Computed values

Y5SnS4(110) [I4/m] (12.5 Å film) was studied in HSE12s, where its vacuum work function equals 2.12 eV. Within DFT (r2SCAN), BaCaSi(100) [Pnma] (12.7 Å film) is found to have a conduction band minimum below the vacuum level of 3.63 eV. Within r²SCAN+SOC, Zr2MoGe2(100) [P4/mbm] (6.8 Å film) is found to have a theoretical energy band gap of 0.00 eV. Mg6Sn5Bi(001) [Immm] (7.2 Å film) was studied in r²SCAN+D3(BJ) (remark: doubtful), where its density of states N(E) averaged over approximately EF ± 0.2 eV equals 0.383 states/eV per atom. Within DFT (r2SCAN), the (100) surface of CaRu2CP [Cmcm] (3.8 Å film) is found to have a surface energy σ of 1.65 J m⁻². Ti4AuIn3(110) [P4/mmm] (10.4 Å film) was studied in r²SCAN+SOC (remark: doubtful: it includes the strain energy of another functional's geometry), where its surface energy σ equals 1.40 J m⁻². Within DFT-PBEsol, Nb2W3Mo4 [P-3m1] is found to have a density of states N(E) averaged over approximately EF ± 0.2 eV of 0.496 states/eV per atom. Within r²SCAN+SOC, a Cd dopant on a Pt site in Cu3Au-type PtCu3 (1 in 8) (remark: doubtful) is found to have a density of states N(E) averaged over approximately EF ± 0.4 eV of 0.337 states/eV per atom.